Simulation summary

* YbNi2AsP in Fmm2: GAM average DOS within approximately ±0.4 eV of the Fermi level 0.492 states/eV per atom, mixing energy relative to YbNi₂P₂ and YbNi₂As₂ in the I4/mmm structure 18.70 meV/atom
* tetragonal Ti₅Si₄ in P4₁2₁2, arsenic substituting for silicon (site 2 of 2), 1-in-16 replacement: r²SCAN average DOS within approximately ±0.4 eV of the Fermi level 0.571 states/eV per atom
* tetragonal TiAu₂ in I4/mmm, scandium substituting for gold, 1-in-18 replacement: PBEsol average DOS within approximately ±0.4 eV of the Fermi level 0.766 states/eV per atom, spin polarization ratio near the Fermi energy 21.20 %, total magnetization of the cell 5.589 μ_B, largest atomic spin magnetic moment 0.754 μ_B
* cubic Ti₂WNi in Fm-3m, neutral titanium antisite on the nickel site, 32 atoms per supercell: PBEsol average DOS within approximately ±0.4 eV of the Fermi level 0.759 states/eV per atom
* CoNi5S8 in I-4m2, neutral S interstitial, 28-atom cell: vdW-DF2 average DOS within approximately ±0.4 eV of the Fermi level 0.589 states/eV per atom
* La2Rh3ZnP4 in P-4m2, neutral P vacancy (site 2 of 3), 30-atom cell: r²SCAN average DOS within approximately ±0.4 eV of the Fermi level 0.387 states/eV per atom
* monoclinic MgAu₃Cu in C2/c: r²SCAN average DOS within approximately ±0.4 eV of the Fermi level 0.282 states/eV per atom
* orthorhombic TaNbMnB₄ in Imm2, titanium substituting for tantalum, 1-in-5 replacement: HSE06 average DOS within approximately ±0.4 eV of the Fermi level 0.177 states/eV per atom, spin polarization ratio near the Fermi energy -0.72 %, total magnetization of the cell 13.75 μ_B, largest atomic spin magnetic moment 3.153 μ_B
* orthorhombic Hf₂VRh₅ in Pbam, titanium substituting for hafnium, 1-in-8 replacement: r²SCAN average DOS within approximately ±0.4 eV of the Fermi level 0.652 states/eV per atom
* trigonal Ti₂Pt₂SSe₇ in P3m1, neutral sulfur antisite on the selenium site (site 4 of 7), 36 atoms per supercell: HSE06+D3(BJ) (remark: doubtful: the average over energy may be far from the value at the Fermi level itself, and can even change the other way) average DOS within approximately ±0.4 eV of the Fermi level 0.158 states/eV per atom
* trigonal Sr₆ZnBi₂ in P31m: HSE06 average DOS within approximately ±0.4 eV of the Fermi level 0.569 states/eV per atom
* trigonal ZrNi₃Zn₂ in P-3m1, indium substituting for zinc (next to 8 Ni), with 6.25% indium: r²SCAN+rVV10 average DOS within approximately ±0.4 eV of the Fermi level 0.618 states/eV per atom